First-principles data

Formula & Space group & Method & Remark & Formation energy from the elements [eV per atom] \\
\hline
LiYI$_4$ & P2/m, no. 10 & DFT (r2SCAN) & doubtful: it includes the strain energy of another functional's geometry & -1.73 \\
Ta2Ru3Rh3 & Pm & SOGGA & - & -0.38 \\